DFT results

Crystal & experimental value & Functional & Remark & Result \\
\hline
a-Ta₀.₈Zn₀.₂O₂.₂ on GaN & - & r2SCAN & a learned potential made the glass & insulator density 6.853 g/cm3; ion-clamped dielectric constant of the insulator 3.922 \\
amorphous P0.9Hf0.1O2.45 on 4H-SiC & - & r2SCAN with hybrid band edges & a learned potential made the glass & valence band discontinuity ΔEv (positive if higher in 4H-SiC) 1.295 eV \\
CrB/diamond (100) stack & - & r2SCAN with HSE06 band edges & this method failed its lab check & Schottky barrier Φn 4.37 eV; Schottky barrier Φp 0.93 eV \\
CaBr₂ (010) with a hexagonal NbN (101̄0) overlayer & - & r2SCAN+rVV10 with HSE06 band edges & this method failed a lab check: a barrier's change between two metals on one substrate & Schottky barrier Φn 4.44 eV; Schottky barrier Φp 1.44 eV \\
R-3m YOF(0001) on P-3m1 La2O3(0001) & - & r2SCAN+rVV10 with HSE06 band edges & - & valence band discontinuity ΔEv (positive if higher in YOF) 0.31 eV; conduction band discontinuity ΔEc (positive if higher in YOF) 1.70 eV \\
Ba₂ZrO₄ (001) with a Sr (101̄0) overlayer & - & r2SCAN+rVV10 with HSE06 band edges & this method failed a lab check: a barrier's change between two metals on one substrate & Schottky barrier Φn 0.52 eV; Schottky barrier Φp 4.09 eV \\
Pm-3m RuAl(110) on P63mc CuI(10-10) & - & r2SCAN+rVV10 & - & shortest distance across the interface 2.44 Å; interface dipole potential step ΔV -0.11 eV \\
ZnSiAs₂ (100) covered by cubic ZnS (100), fit 3 & - & r2SCAN+rVV10 & not checked against measurements & valence band discontinuity ΔEv (positive if higher in ZnS) -0.87 eV; conduction band discontinuity ΔEc (positive if higher in ZnS) 0.51 eV \\
Pb (111) deposited on MgSiN₂ (010) & - & r2SCAN+rVV10 & - & separation between the metal and substrate slabs 2.57 Å \\
MgO (100) on AlInP₂ (100) [zincblende (110)] & - & r2SCAN+rVV10 & - & W_sep 0.55 J/m^2; shortest distance across the interface 1.87 Å; interface dipole potential step ΔV -2.54 eV \\
amorphous AlGaO3 on monolayer MoTe2 & - & dielectric-dependent PBE0 & a learned potential made the glass; this method failed its lab check & theoretical Eg,ins 5.827 eV \\
BaSn0.5Ti0.5O3/LaScO3 on KTaO3(001) & - & a dielectric-dependent hybrid with spin–orbit coupling & this method failed a lab check: barrier for electrons & conduction band discontinuity ΔEc (positive if higher in LaScO₃) 1.487 eV \\
Sb (0001) deposited on corundum-structured In₂O₃ (0001) & - & r2SCAN+rVV10 & - & separation between the metal and substrate slabs 2.66 Å \\
Bi (0001) deposited on TaC (001) & - & r2SCAN+rVV10 & - & W_sep 0.71 J/m^2; work of adhesion Wad (at most 2γ_metal) 0.62 J/m^2; contact angle θ 0 °; separation between the metal and substrate slabs 2.91 Å \\
interface of InP with Cd₀.₈₇₅Mg₀.₁₂₅S₀.₈₁₂₅Se₀.₁₈₇₅ (substrate: InP(110)) & - & HSE06 with spin–orbit coupling & - & valence band discontinuity ΔEv (positive if higher in InP) 0.901 eV; theoretical Eg(InP) 1.384 eV; theoretical Eg(Cd₀.₈₇₅Mg₀.₁₂₅S₀.₈₁₂₅Se₀.₁₈₇₅) 2.162 eV \\
Au3Zn on β-Ga2O3(-201) & - & r2SCAN & - & interface energy E_int 0.92 J/m^2 \\
IrGa on GaSb(001) & - & r2SCAN with HSE06 band edges & this method failed its lab check & Schottky barrier Φn 0.32 eV; Schottky barrier Φp 0.22 eV \\
Fm-3m NbN(100) on Aea2 Si2CN4(100) & - & r2SCAN+rVV10 & this method failed a lab check: work of separation & W_sep 1.64 J/m^2 \\
cubic HfO₂ (111) on BaZnO₂ (0001) & - & r2SCAN+rVV10 & - & W_sep 1.45 J/m^2; shortest distance across the interface 1.89 Å; interface dipole potential step ΔV 0.36 eV \\
monolayer TiNBr stacked on monolayer ZnPS₃ & - & HSE06 with r2SCAN's spin-orbit shift & - & theoretical Eg(ZnPS₃) 3.430 eV; theoretical Eg(TiNBr) 1.597 eV \\
a-Al₂O₃ covered by largely disordered LaW, interfacial oxygen 4.5 nm⁻² & - & r2SCAN & a learned potential made the glass & electrode work function (WF) after interface cleavage 2.607 eV \\
a-HfO₂ covered by crystalline Pt₃Ta, interfacial oxygen 4.5 nm⁻² & - & r2SCAN & a learned potential made the glass; this method failed its lab check & effective workfunction Φ_eff 5.450 eV \\
MgCN₂ (112̄0) on RuP₂ (010) & - & r2SCAN+rVV10 & - & W_sep 0.87 J/m^2; shortest distance across the interface 1.75 Å; interface dipole potential step ΔV -1.49 eV \\
Lu₃Si₅/3C-SiC (100) stack & - & r2SCAN & - & interface energy E_int 2.22 J/m^2 \\
ZrAl₃/β-Ga₂O₃ (2̄01) stack & - & r2SCAN & - & interface energy E_int -2.25 J/m^2 \\
ZnGeO₃ (0001) covered by BaSnF₆ (112̄0) & - & r2SCAN+rVV10 with HSE06 band edges & - & valence band discontinuity ΔEv (positive if higher in BaSnF₆) -3.56 eV; conduction band discontinuity ΔEc (positive if higher in BaSnF₆) -0.27 eV \\
ZnTe (110) covered by cubic CdSe (110) & the interface of ZnTe with CdSe: conduction band offset = 1.35 eV (ZnTe's edge is the higher, film) & HSE06 & this method missed its lab check & conduction band discontinuity ΔEc (positive if higher in CdSe) -1.54 eV \\
GaP (110) covered by CuInS₂ (110) & - & r2SCAN+rVV10 with dielectric-dependent hybrid r2SCAN band edges & - & valence band discontinuity ΔEv (positive if higher in CuInS₂) 0.09 eV \\
a-Al₂O₃ covered by crystalline AuTi & - & r2SCAN & a learned potential made the glass; this method failed its lab check & effective workfunction Φ_eff 4.005 eV \\
ScSb/4H-SiC (0001) stack & - & r2SCAN & - & interface energy E_int 1.61 J/m^2 \\
R-3m YOF(0001) on P63/mmc Co(0001) & - & r2SCAN+rVV10 & this method missed its lab check & out-of-plane static dielectric constant of the film 11.3 \\
VIr₃ (111) on hexagonal BN (0001) & - & r2SCAN+rVV10 & this method failed a lab check: work of separation & W_sep 0.51 J/m^2 \\